| crystal | symmetry | method | remark | mixing enthalpy with respect to C2/m HfW3O8 and C2/m HfTa3O8 [meV atom⁻¹] |
|---|---|---|---|---|
| triclinic HfTa2WO8 | P-1 | LAK | doubtful: it includes the strain energy of another functional's geometry | 11.56 |